Computed values

The band of the bend of OH bonded to two Al (the 3rd highest in wavenumber of 3 such; one mode per cell) at the reacting site before the step O-H* + SiCl4 → O-SiCl3* + HCl on hydroxylated alpha-Al2O3 (0001) carrying 15.3 × 10¹⁴ bridging OH/cm² (simulation cell of 1.4 nm²) was studied in r²SCAN+rVV10 (remark: such values missed their lab check in r2SCAN+rVV10; less sure, as it couples to atoms that were held), where its harmonic frequency ω equals 764 cm-1 and its harmonic frequency ω of the deuterated analog (D for H) equals 607 cm-1.
An oxygen monovacancy next to phosphorus on the silicon site in alpha-quartz SiO2 (charge +1, C1 symmetry, local vibrational mode: the only one, mainly a stretch of O-P, in a phonon gap) was studied in r²SCAN (remark: its lab check passed, but had no case like this), where its harmonic frequency ω equals 1015 cm-1 and its harmonic frequency ω with an O atom 1.56 Å away from the defect's P labeled as ¹⁸O instead of ¹⁶O equals 986 cm-1.
Within r²SCAN+rVV10, the band of the Si-H stretch of SiH bonded to two Si (one mode per cell) at the reacting site after the step H* + H* → H2(g) (with both atoms from the first of two neighbouring top atoms that aren't dimerised (SiH-H and SiH-H); each site atom also has an outer H) on Si(001)-(2×1) surface covered with adsorbed hydrogen (simulation cell of 2.4 nm²) (remark: the product may have lower forms) is found to have a harmonic frequency ω of 2166 cm-1, an anharmonic wavenumber estimated from a Morse potential of 2086 cm-1 and a harmonic frequency ω of the deuterated analog (D for H) of 1558 cm-1.
The band of the N-H stretch of hydrogen-bonded NH2 bonded to two Si (the higher in wavenumber of 2 such; one mode per cell) at the reacting site before the step N-MoCl4* + NH3 → N-MoCl3(NH2)* + HCl (earlier: MoCl5 binds at N-H and loses Cl as HCl; one surface proton had also moved) on β-Si3N4(0001) with surface densities of 6.0 nm⁻² for NH2 and 6.0 nm⁻² for NH (simulation cell of 1.5 nm²) was studied in PBEsol (remark: such values missed their lab check in r2SCAN+rVV10), where its harmonic frequency ω equals 2989 cm-1.